[r²SCAN-D4/SMD//B3LYP-D4 with 12 explicit outer waters] aqueous complexation reaction [V(H₂O)₆]³⁺ + C₂H₃O₂⁻ = [V(C₂H₄O₂)(OH)(H₂O)₄]²⁺ + H₂O, ligand, in any protonation state: acetate (remark: the same calculation in ωB97M-V/SMD missed its lab check; the method's mean absolute error on like measurements is 2.9 log units): log10 of the complex formation constant at 25 °C = 3.7
[r²SCAN-D4/SMD//B3LYP-D4 with no outer waters] formation of dissolved [Ce(C₂O₄)₂(H₂O)₅] from [Ce(C₂O₄)(H₂O)₆]²⁺ and C₂O₄²⁻ in water with release of H₂O, ligand, in any protonation state: oxalate (remark: the same calculation in ωB97M-V/SMD missed its lab check; the method's mean absolute error on like measurements is 10.1 log units): log10 of the complex formation constant at 25 °C = 20.6
[PBE0-D3(BJ)/SMD//B3LYP-D4 with 12 explicit outer waters] aqueous-phase ligand exchange [Ce(C₆H₄O₂)(H₂O)₆]⁺ + C₆H₄O₂²⁻ → [Ce(C₆H₄O₂)₂(H₂O)₄]⁻ + 2 H₂O, ligand, in any protonation state: catecholate (remark: the same calculation in ωB97M-V/SMD missed its lab check; the method's mean absolute error on like measurements is 3.3 log units): log10 of the complex formation constant at 25 °C = 7.8
[PBE0-D3(BJ)/SMD//B3LYP-D4 with 12 explicit outer waters] aqueous reaction [Co(SO₄)(H₂O)₅]+ + SO₄2- ⇄ [Co(SO₄)₂(H₂O)₄]- + H₂O, ligand, in any protonation state: sulfate (remark: the same calculation in ωB97M-V/SMD missed its lab check; the method's mean absolute error on like measurements is 3.3 log units): log10 of the complex formation constant at 25 °C = 5.5
[ωB97M-V/SMD//B3LYP-D4 with 12 explicit outer waters] binding of Br⁻ to [CuBr(H₂O)₃] in water to give [CuBr₂]⁻ and 3 H₂O (remark: this method missed its lab check; the method's mean absolute error on like measurements is 2.5 log units): log10 of the complex formation constant at 25 °C = 2.3, ΔrG⦵(25 °C) = -13.3 kJ mol⁻¹
[ωB97M-V/SMD//B3LYP-D4 with no outer waters] aqueous complexation reaction Pt(NO₃)(H₂O)₃⁺ + NO₃⁻ = Pt(NO₃)₂(H₂O)₂⁰ + H₂O, ligand, in any protonation state: nitrate (remark: this method missed its lab check; the method's mean absolute error on like measurements is 9.3 log units): log10 of the complex formation constant at 25 °C = 2.7, ΔrG⦵(25 °C) = -15.6 kJ mol⁻¹
[ωB97M-V/SMD//B3LYP-D4 with 12 explicit outer waters plus a DLPNO-CCSD(T) correction found without them] the aqueous equilibrium [Cd(C2H4NO2)(H2O)4]⁺ + C2H4NO2⁻ ⇌ [Cd(C2H4NO2)2(H2O)2] + 2 H2O, ligand, in any protonation state: glycinate (remark: the same calculation in ωB97M-V/SMD missed its lab check; the method's mean absolute error on like measurements is 2.3 log units): log10 of the complex formation constant at 25 °C = 3.2
[ωB97M-V/SMD//B3LYP-D4 with no outer waters] reaction of [Ba(H₂O)₉]²⁺ with C₂H₄NO₂⁻ in water to give [Ba(C₂H₄NO₂)(H₂O)₈]⁺ and H₂O, ligand, in any protonation state: glycinate (remark: this method missed its lab check; the method's mean absolute error on like measurements is 9.3 log units): log10 of the complex formation constant at 25 °C = 2.9, ΔrG⦵(25 °C) = -16.5 kJ mol⁻¹
[PBE0-D3(BJ)/SMD//B3LYP-D4 with 12 explicit outer waters] [Cd(C₃H₄N₂)(H₂O)₅]²⁺(aq) + C₃H₄N₂(aq) ⇌ [Cd(C₃H₄N₂)₂(H₂O)₄]²⁺(aq) + H₂O, ligand, in any protonation state: pyrazole (remark: the same calculation in ωB97M-V/SMD missed its lab check; the method's mean absolute error on like measurements is 3.3 log units): log10 of the complex formation constant at 25 °C = 2.8
[ωB97M-V/C-PCM//B3LYP-D4 with no outer waters] complex formation step Ag(C₃H₄N₂)(OH) + C₃H₃N₂⁻ ⇄ Ag(C₃H₃N₂)₂⁻ + H₂O in aqueous medium, ligand, in any protonation state: imidazole (remark: the same calculation in ωB97M-V/SMD missed its lab check): log10 of the complex formation constant at 25 °C = 10.8
[ωB97M-V/C-PCM//B3LYP-D4 with no outer waters] displacement of 2 H₂O from aqueous [Ru(C₃H₂O₄)(H₂O)₄] by C₃H₂O₄²⁻ to form [Ru(C₃H₂O₄)₂(H₂O)₂]²⁻, ligand, in any protonation state: malonate (remark: the same calculation in ωB97M-V/SMD missed its lab check): log10 of the complex formation constant at 25 °C = 14.9
[r²SCAN-D4/SMD//B3LYP-D4 with no outer waters] the aqueous equilibrium [CeF4(H2O)3]⁻ + F⁻ ⇌ [CeF5]²⁻ + 3 H2O (remark: the same calculation in ωB97M-V/SMD missed its lab check; the method's mean absolute error on like measurements is 10.1 log units; Ce's f orbital was held fixed, which can move it by several kJ/mol): log10 of the complex formation constant at 25 °C = 11.4
[ωB97M-V/C-PCM//B3LYP-D4 with no outer waters] aqueous equilibrium [Ca(H₂O)₉]²⁺ + C₂H₄O₇P₂⁴⁻ ⇌ [Ca(C₂H₄O₇P₂)(H₂O)₅]²⁻ + 4 H₂O, ligand, in any protonation state: 1-hydroxyethane-1,1-diphosphonate (remark: the same calculation in ωB97M-V/SMD missed its lab check): log10 of the complex formation constant at 25 °C = 35.9
[LC-ωPBE-D3(BJ)/SMD//B3LYP-D4 with no outer waters] equilibrium [Al(C₆H₄O₂)₂(H₂O)₂]⁻ + C₆H₄O₂²⁻ ⇌ [Al(C₆H₄O₂)₃]³⁻ + 2 H₂O in aqueous solution, ligand, in any protonation state: catecholate (remark: the same calculation in ωB97M-V/SMD missed its lab check; the method's mean absolute error on like measurements is 10.4 log units): log10 of the complex formation constant at 25 °C = 21.5
[PBE0-D3(BJ)/SMD//B3LYP-D4 with 12 explicit outer waters] equilibrium [Ru(C₂O₄)₂(H₂O)₂]⁻ + C₂O₄²⁻ ⇌ [Ru(C₂O₄)₃]³⁻ + 2 H₂O in aqueous solution, ligand, in any protonation state: oxalate (remark: the same calculation in ωB97M-V/SMD missed its lab check; the method's mean absolute error on like measurements is 3.3 log units): log10 of the complex formation constant at 25 °C = 1.7
[ωB97M-V/SMD//B3LYP-D4 with no outer waters] [Zn(C₃H₄N₂)₂(H₂O)₄]²⁺(aq) + C₃H₄N₂(aq) ⇌ [Zn(C₃H₄N₂)₃(H₂O)₃]²⁺(aq) + H₂O, ligand, in any protonation state: imidazole (remark: this method missed its lab check; the method's mean absolute error on like measurements is 9.3 log units): log10 of the complex formation constant at 25 °C = 2.8, ΔrG⦵(25 °C) = -16.1 kJ mol⁻¹